[vdW-DF-C09] MgCdZnTe3, slab cut parallel to the (010) plane, about 9 Å thick, orientation given in the ordered crystal's axes, with sulfur in place of the outermost tellurium: electron affinity = 3.9 eV